Crystal	Space group	Theory	Result
ZrSn2Se6	#12	rVV10	DOS near EF (about ±0.2 eV) 0.212 states/eV per atom
AuCu2Zn	#139	r²SCAN+rVV10+SOC	DOS near EF (about ±0.2 eV) 0.276 states/eV per atom; mean carrier speed at the Fermi energy 11.69 10⁵ m/s